Al(C2H5)I* → Al(C2H5)* + I*, Al/Cu-terminated θ-CuAl2(101) / RPBE//rev-vdW-DF2 / forward activation barrier from the adsorbed reactant 0.24 eV
2H-WSe2 (P63/mmc) with 6.25% of the Se atoms replaced by Cl (2.0×10²¹ cm⁻³), layered bulk, neutral dopants in a periodic supercell, undoped r2SCAN+rVV10 lattice parameters, without SOC / TASK on r²SCAN+rVV10 geometries (remark: not checked against measurements) / total magnetic moment per dopant 0.51 μ_B / local magnetic moment of Cl 0.02 μ_B / magnetic moment on the atoms neighboring Cl 0.54 μ_B
clean (110) surface of tungsten, surface W atom (bonded to H and 10 W; level with the adsorbate-free surface's top heavy atom; one of 2 alike) beside intact adsorbed Ti(NMe2)4, adsorbate coverage of 0.88 per nm² / r²SCAN ΔSCF on r²SCAN+rVV10 geometries (remark: its lab check passed, but had no case like this; at best metastable, as a reacted form is lower) / EB(W 4f7/2) (EF = 0, calibrated to one experimental line) 31.11 eV / W 4f7/2 chemical shift referenced to the substrate's own W 4f7/2 line -0.28 eV / initial-state contribution to the W 4f7/2 core-level shift relative to the substrate peak -0.17 eV / W 4f7/2 final-state shift vs. the substrate line -0.11 eV
Ge dangling bond (backed by three O) with added NH2 near the interface of GeO2 on Ge(001), in the amorphous GeO2, 3.6 Å away from interface 2 / HSE (remark: one site in one model; the site was built around H, so may be tight; a lower structure may be missing; not checked against measurements) / NH2 removal energy to a free NH2 radical with EF at the germanium valence-band maximum 3.52 eV / NH2-radical binding energy, positive if bound, Fermi level at the conduction-band bottom of Ge 3.51 eV
TiO2(001) (anatase, hydroxylated, terminal OH at 4.7 nm⁻²), surface O atom (bonded to 2 Ti, and to Zr of the adsorbate; 1.2 Å below the adsorbate-free surface's top heavy atom; one of 2 alike) beside intact adsorbed ZrCl4, adsorbate coverage of 0.78 per nm² / r²SCAN ΔSCF on r²SCAN+rVV10 geometries (remark: its lab check passed, but had no case like this; the real surface's full reconstruction is left out) / EB(O 1s) (adsorbate-free surface E_vac = 0, calibrated to one experimental line) 535.46 eV / O 1s chemical shift referenced to the substrate's own O 1s line -0.19 eV / initial-state contribution to the O 1s core-level shift relative to the substrate peak -0.31 eV / O 1s final-state shift vs. the substrate line 0.12 eV
monoclinic HfO2, C–Y defect pair (CO–YHf), charge +2, spin 1/2, on the O site with 3 Hf at a mean 2.08 Å, about C1 symmetry, nucleus: O with 1 C at 1.41 Å and 3 Hf at 2.22 to 2.52 Å, 1.41 Å from the atom with the most spin / HSE / ¹⁷O principal hyperfine coupling constant (smallest in magnitude) 3.44 MHz / intermediate-magnitude principal value of the ¹⁷O hyperfine tensor 6.24 MHz / ¹⁷O principal hyperfine coupling constant (largest in magnitude) -38.0 MHz / core-polarization contribution to the ¹⁷O isotropic hyperfine coupling constant 10.3 MHz
zinc blende AlAs, F in an interstitial position (F_{i}), q = -1, no scattering by free electrons or holes / HSE06 (partly with r²SCAN force constants) + T-matrix and Boltzmann transport (remark: the same calculation in r2SCAN missed its lab check on dopants that give free carriers; the defect's scattering is probably a little low) / lattice thermal conductivity at 300 K for a defect concentration of 1 × 10¹⁷ cm⁻³ 99.9 W/(m·K) / lattice thermal conductivity κL (300 K, 1e18 defects/cm³) 97.9 W/(m·K) / κL at 300 K with 1 × 10¹⁹ defects/cm³ 83.1 W/(m·K) / phonon thermal conductivity at 300 K and a defect density of 1 × 10²⁰ cm⁻³ 44.4 W/(m·K) / κL at 300 K with 1 × 10²¹ defects/cm³ 16.9 W/(m·K)
β-Si3N4(0001) with 6.0 NH2 and 6.0 NH per nm², etch step (*N)2SnF2 + HF(g) + H2O(g) → (*N)SnF3···*NH + H2O(g) (HF adding across the Sn-N back bond, with H2O as the proton's relay; once the site has reacted with 1 HF; Sn in place of the reacting Si atom; the site also has a dative bond to *NH2), 1.50 nm² cell / rev-vdW-DF2//r²SCAN+rVV10 (remark: not checked against measurements) / E_rxn (non-interacting products minus non-interacting reactants) -0.73 eV / energy of reaction from infinitely separated reactants to surface-bound products prior to desorption -1.33 eV / desorption energy of the gas-phase product 0.60 eV
gas-phase intermediate on the protolysis route from Pt(CH2CHCH2)2 + HI to Pt(CH2CHCH2)I + CH3CHCH2, on the singlet surface, with no reacting bonds present except the existing Pt–C and the new Pt–I / ωB97X-D3(BJ) / hydrogen–carbon distance for the bond that the reaction forms 2.53 Å / Mayer bond order of the H–C bond formed in the reaction 0.05
beta-Ga2O3, Au atom occupying a Ga lattice site (AuGa), charge +1, spin 1/2, on the Ga site with 6 O at a mean 2.00 Å, about C1 symmetry, nucleus: Ga with 4 O at 1.83 to 1.85 Å, 3.42 Å from the atom with the most spin / r²SCAN on HSE06 geometries / e²qQ/h for ⁶⁹Ga 12.1 MHz / local spin population from Voronoi analysis 0.002 electrons
the aqueous cleavage of the Si-N bond of Si(NH2)2(OH)-NHSiH3 (a cluster model of silicon nitride) by H3PO4, 4 further explicit waters, etchant at 1 mol/L, associative path / LC-ωPBE-D3(BJ)/SMD//B3LYP-D4 (remark: this method missed its lab check) / Gibbs free energy change from the separated reactants to the fourth intermediate (an adduct) at 25 °C -52.5 kJ/mol / G(TS5) − G(separated reactants) at 25 °C for the step with 2 H transfers -40.7 kJ/mol / ΔG for forming the fifth intermediate, an adduct, from the separate reactants at 25 °C -88.3 kJ/mol / Gibbs energy of the sixth activated complex (Si-N cleavage) minus the summed Gibbs energies of the isolated reactants at 25 °C -57.3 kJ/mol / product-complex free energy at 25 °C, referenced to the free reactants -105.2 kJ/mol
CdF2(111), reaction Cd* + 2 F* + 2 C2H6(g) → Cd vacancy + Cd(C2H5)2(g) + 2 HF(g) at a top Cd atom (originally bonded to 7 F), 1.50 nm² cell / ωB97M-V//r²SCAN+rVV10 (remark: r2SCAN+rVV10 missed its lab check on which materials etch) / overall energy of reaction per atom etched 6.36 eV
zinc blende InP (No. 216), Pd atom occupying an In lattice site (PdIn), total magnetization (μB): 2 for q = -1, 1 for q = -2 / HSE (remark: the spin is unsure; such values missed their lab check) / Franck–Condon relaxation energy in charge state -1 after a vertical transition from charge state -2 0.18 eV / dimensionless Huang–Rhys coupling constant S for the defect relaxing in charge state -1 from its charge -2 geometry 13 / effective harmonic phonon energy of the q = -1 potential energy curve in the -1/-2 configuration coordinate diagram 12 meV / Franck–Condon relaxation energy in charge state -2 after a vertical transition from charge state -1 0.16 eV / dimensionless Huang–Rhys coupling constant S for the defect relaxing in charge state -2 from its charge -1 geometry 12 / effective harmonic phonon energy of the q = -2 potential energy curve in the -1/-2 configuration coordinate diagram 12 meV
SiF3–OSi(OSiH3)3 + H2O (aqueous Si–O cleavage assisted by H3PO4, SiO2 cluster model), associative attack at 1 molar etchant, with 3 more water molecules included explicitly / ωB97M-V/C-PCM//B3LYP-D4 (remark: this method missed its lab check) / Gibbs free energy of the reactant complex relative to the separated reactants at 25 °C 20.6 kJ/mol / relative free energy ΔG of the adduct IM1 at 25 °C (separated reactants taken as zero) 11.7 kJ/mol / free energy of the hydrogen-transfer transition state TS2 with respect to the isolated reactants at 25 °C 31.5 kJ/mol / Gibbs energy ΔG of the 2nd intermediate (addition complex) relative to the infinitely separated reactants at 25 °C 14.8 kJ/mol / Gibbs free energy change at 25 °C on going from the separated reactants to transition state 4 (breaking of the Si-O bond) 39.7 kJ/mol / product-complex free energy at 25 °C, referenced to the free reactants 37.8 kJ/mol
low-cristobalite SiO2(101) (single-silanol coverage: 4.9 nm⁻²), band of the Si-O stretch of OH bonded to Si (mixed with the motion of the slab's own bonds; 2 modes per cell) at the reacting site before the step O-HfCl3* + iPrOH → O-HfCl2(OiPr)* + HCl (earlier: HfCl4 binds at O-H and loses Cl as HCl), 1.6 nm² supercell / GGA-PBEsol (remark: such values missed their lab check in r2SCAN+rVV10) / intensity-weighted band center in the harmonic approximation 969 1/cm
O penetration TS at NbSi2(10-12) (Si-terminated), 9.8 oxygen atoms per square nanometre adsorbed (10 per cell), the most weakly bound one between its most stable site up to 2.15 Å deep and its most stable site 2.15 to 4.3 Å deep, the others staying on the surface / rev-vdW-DF2 (remark: the layer reconstructs the surface, and other reconstructions may be lower) / largest atomic displacement in the host lattice caused by all the cell's oxygen atoms together 1.30 Å / E_strain of the host lattice (whole cell, due to all O atoms) 5.38 eV
hexagonal NV (No. 187), nickel impurity atoms dissolved, chemical potentials bounded by the elemental phases or spontaneous vacancy formation, competing compounds not considered / PBEsol on r²SCAN geometries (remark: the same calculation in r2SCAN missed its lab check; this route is in doubt) / activation energy for N-vacancy-mediated diffusion at equilibrium under V-rich conditions, referenced to the most stable site 4.48 eV / equilibrium activation energy Q for diffusion via N vacancies in the N-rich limit, measured from its lowest-energy site 12.75 eV
amorphous phase of In-Ga-Zn-O with 1:3:6 cation stoichiometry, O atom (bonded to 1 Ga and 2 Zn; 3.61 Å from the defect) at interstitial H (charge -1; as a hydroxyl; nearest metals Zn at 2.4 Å, Ga at 2.4 Å, Ga at 2.6 Å, Ga at 2.8 Å and Zn at 3.1 Å) / LAK on r²SCAN geometries (remark: such values missed their lab check; a learned potential made the glass; metals trap two of the electrons, and in HSE06 such forms are almost never as stable as charge +1) / oxygen-17 quadrupolar coupling C_Q 3.92 MHz
the reaction ZrCp2Cl2* + Al(CH3)3* → ZrCp2Cl* + Al(CH3)3Cl* on Al-terminated D023-ZrAl3(110) / optB88-vdW//rev-vdW-DF2 (remark: the same calculation in rev-vdW-DF2 missed its lab check; the path may rise further; only an estimate, as no saddle converged) / Ea relative to separately adsorbed reactants 0.40 eV
SiH2I on Ni-terminated δ-Ni2Si(100) (b < a < c setting) with 2.9 PF3 nm⁻² preadsorbed, 1.05 nm² surface supercell / r²SCAN+rVV10//rev-vdW-DF2 (remark: the same calculation in rev-vdW-DF2 missed its lab check on clean surfaces; the layer rearranges into a higher form than its reference, and a lower one may exist; a pose with a barely broken bond is lower; an adsorbed state may be short-lived) / ΔE_ads relative to the clean surface (positive = weaker adsorption) 0.59 eV
TS2 (aqueous Si–O cleavage by OH⁻, Si(OH)F2-OSiH3 cluster model of SiO2), 2 further explicit waters, etchant at 1 mol/L, associative path; at this point: Si-O breaks / ωB97M-V/SMD//B3LYP-D4 / Wiberg bond index of the Si–O bond to the leaving group 0.14 / IAO charge on the central Si atom 2.02 e / IAO charge on the leaving O -1.05 e
polar o-phase of ZrO2 (Pca2₁), on a (101) polar-phase template at -3% epitaxial strain, each phase in its own minimum-energy orientation / r²SCAN+rVV10 / mean atomic charge of Zr from Bader analysis 2.68 e / mean atomic charge of O from Bader analysis -1.34 e
P substituting for Mo in amorphous Mo2C, averaged over the different sites / r²SCAN (remark: not checked against measurements; a learned potential made the glass) / substitution energy relative to bulk P and bulk Mo -0.39 eV
hexagonal La2O3 (No. 164), Fe atom occupying a La lattice site (FeLa), charge +2, spin 7/2, about Cs symmetry, nucleus: O with 5 La at 2.64 to 2.78 Å and 3 O at 2.66 to 3.02 Å, 3.28 Å from the atom with the most spin, mean of 2 alike / PBEsol on HSE06 geometries (remark: not a gapped ground state in this method) / ¹⁷O Fermi contact term -3.75 MHz / axial component of the ¹⁷O hyperfine tensor, (A∥ − A_iso)/2 -12.5 MHz / ¹⁷O quadrupolar coupling constant CQ -9.84 MHz / local spin population from Voronoi analysis 0.606 electrons